DFT results

Crystal & Case & Functional & Remark & Energy of adsorption, negative when adsorption is favorable [eV] \\
\hline
SiH3(NMe2) adsorbed on AlN(0001), with three F for every four top Al atoms & not dissociated, surface concentration 1.00E14 cm-2 & r2SCAN+rVV10 & not checked against measurements; the slab has an unscreened polarization field; a bond of the surface opens & -2.20 \\